* surface reaction SiH3CH3_ad → SiH2CH3_ad + H_ad on Si-terminated MoSi2(112) (tetragonal phase) in the presence of 5.6 coadsorbed I per nm², 1.24 nm² cell: RPBE//rev-vdW-DF2 (remark: the layer rearranges into a higher form than its reference, and a lower one may exist; the surface itself rearranges; the barrier may be far too high, as the path may not begin at the reactant's lowest pose; the search may have missed a lower arrangement of the layer) activation energy of the reverse reaction from the separately adsorbed products 0.92 eV